Simulation summary

Q: What does scalar-relativistic r2SCAN give for a single gas-phase pair of neutral Sr and Ru atoms (lowest electronic state found, spin-unrestricted) (remark: spin-contaminated, so the true ground state's may differ)?
A: The net number of unpaired spins (0.45 Å apart) is 0.00, the net number of unpaired spins (0.5 Å apart) is 0.00 and the net number of unpaired spins (0.6 Å apart) is 0.00.